ZB InP, substitutional C on the P site neighboring antisite P on the In sublattice, charge +1, atom: P with 1 C at 1.78 Å and 3 P at 2.30 Å, part of the defect; HSE06 ΔSCF on r2SCAN geometries (remark: such values missed their lab check, which had only other elements; one k-point can split like atoms by about 0.3 eV); P 2p core-electron binding energy shift (ΔCEBE) relative to the pristine lattice 3.48 eV
2H-WSe2, substitutional Mo on the W site neighboring substitutional P on the Se site, 2H polytype, at the measured lattice, charge -1, atom: P with 2 W at 2.43 Å and 1 Mo at 2.44 Å, part of the defect; HSE06 ΔSCF on r2SCAN geometries (remark: such values missed their lab check, which had only other elements); P 2p BE shift referenced to the phosphorus-on-selenium defect with charge -1 0.02 eV